DFT results

Nb2C (diniobium carbide) (Pnma, no. 62)
functional: RPBE
density of states within about 0.4 eV of the Fermi level: 0.438 states/eV per atom